Computed values

r2SCAN+rVV10 run on Pt1 S3 Se3 Sn2 (space group Cm), free-standing 2D crystal, 1 layer finished: cleaving energy = 0.29 J m⁻²
PET-OMAD-S+D3(BJ) (machine-learned potential) run on InS (space group P63/mmc), sheet, 3 layers finished: cleaving energy = 0.48 J m⁻²
PBE+D3(BJ) run on 1T-TiTe2 (space group P-3m1), sheet, 1 layer finished: cleaving energy = 0.63 J m⁻²
rVV10 run on 2H-WTe2 (space group P63/mmc), sheet, 1 layer finished: cleaving energy = 0.46 J m⁻²
r2SCAN+D3(BJ) run on I-copper tungsten sulfide, free-standing 2D crystal, 1 layer finished: cleaving energy = 0.35 J m⁻²
PBE+D3(BJ) run on Mn3 O8 V1 (space group R-3m), free-standing 2D crystal, 1 layer finished: cleaving energy = 0.28 J m⁻²
PBE+D3(BJ) run on ordered In₀.₅Ga₀.₅S (space group P-3m1), free-standing 2D crystal, 2 layers finished: cleaving energy = 0.29 J m⁻²
DFT (LDA) run on InGaSeTe (space group Cm), sheet, 1 layer finished: cleaving energy = 0.19 J m⁻²
rev-vdW-DF2 run on ordered GeSe₀.₅Te₀.₅ (space group Pmc2₁), free-standing 2D crystal, 2 layers (remark: doubtful: the cells may differ in a second way, such as a distortion that only some of them made, so their differences needn't come from the stated change) finished: cleaving energy = 0.44 J m⁻²
r2SCAN+D3(BJ) run on vanadium oxymonochloride (space group Pmmn), free-standing 2D crystal, 2 layers finished: cleaving energy = 0.26 J m⁻²
PET-OMat-S+D3(BJ) (machine-learned potential) run on 1T-hafnium(IV) selenide (space group P-3m1), free-standing 2D crystal, 4 layers finished: cleaving energy = 0.45 J m⁻²
PBE+D3(BJ) run on vanadium(IV) selenide (space group P-3m1), free-standing 2D crystal, 2 layers finished: cleaving energy = 0.62 J m⁻²
PBE+D3(BJ) run on Nb1 S6 W2 (space group Cm), free-standing 2D crystal, 2 layers finished: cleaving energy = 0.65 J m⁻²
PBE+D3(BJ) run on tetragonal tin(II) oxide, free-standing 2D crystal, 2 layers finished: cleaving energy = 0.57 J m⁻²
PBE+D3(BJ) run on diindium pentatelluride (space group Cmc2₁), free-standing 2D crystal, 1 layer finished: cleaving energy = 0.39 J m⁻²
PBE+D3(BJ) run on beta-molybdenum(IV) telluride, free-standing 2D crystal, 2 layers finished: cleaving energy = 0.61 J m⁻²